Calculated properties

Fd-3m LaRu2(111) on P63/mmc Zr(0001); r2SCAN+rVV10; work of separation: 3.15 J/m²; shortest distance across: 2.42 Å; contact potential: -1.51 eV
PrH2(111) (Fm-3m)/MgBr2(0001) (P-3m1); r2SCAN+rVV10; shortest distance across: 3.30 Å; interface dipole: 0.590 eV
Si3Ge(110) (P-4m2) [diamond structure (100)]/WSe2(0001) (P63/mmc) heterojunction; r2SCAN+rVV10 with HSE06 band edges; valence offset (film less substrate): 0.592 eV; conduction offset (film less substrate): 0.00128 eV
Cu2WS4(001) (I-42m)/GeSb2Te4(0001) (R-3m); r2SCAN+rVV10; work of separation: 0.285 J/m²; shortest distance across: 3.57 Å; interface dipole: 0.107 eV
SrGaGe [P63/mmc], (11-28) surface; r2SCAN; work function: 3.5 eV
GaNi/a-SiO2 interface; r2SCAN (remark: a learned potential made the glass); effective work function: 4.37 eV; work function of the parted electrode: 4.41 eV; unrelaxed work of separation: 0.188 J/m²
Mg2Ir5AlB2 [P4/mbm]; r2SCAN; formation energy: -0.7 eV/atom
CaAg(001) (Cmcm)/Fe(110) (Im-3m), coincidence cell 2; r2SCAN+rVV10; work of separation: 2.41 J/m²; shortest distance across: 2.63 Å; contact potential: -1.86 eV
NiSi on Si(111), with segregated Sn; r2SCAN with HSE06 band edges (remark: this method failed a lab check: a barrier's change on adding atoms); electron barrier: 0.572 eV; hole barrier: 0.547 eV
amorphous SiO2/HfO2 with an oxide layer of Cs; r2SCAN (remark: a learned potential made the glass); added thickness: 3.97 Å; energy per cation from its crystalline oxide: -1.59 eV
L12 Fe3Ga; r2SCAN; formation energy: -0.1 eV/atom
Pbam Ca2SnO4(101) on I41/amd YVO4(110); r2SCAN+rVV10 with HSE06 band edges; valence offset (film less substrate): 0.447 eV; conduction offset (film less substrate): 0.468 eV
BiGeTe3 [#162]; r2SCAN+D4; bulk modulus: 22 GPa
BaCu2Se2(001) (Pnma)/HgCdTe2(112) (P-4m2) [zincblende (110)]; r2SCAN+rVV10; work of separation: 0.592 J/m²; shortest distance across: 2.49 Å; interface dipole: 0.956 eV
NbPt on amorphous HfSiO4; r2SCAN with HSE06 band edges (remark: a learned potential made the glass; doubtful); hole barrier: 4.54 eV
WS2 on PtSeTe; HSE06 with r2SCAN's spin-orbit shift; computed lower sheet's gap: 1.13 eV; computed upper sheet's gap: 2.04 eV